At the PET-MAD-S 1.6 (machine-learned potential) level, Y₂GaAs₃ in P6̄m2 shows an enthalpy of formation of -0.97 eV/atom.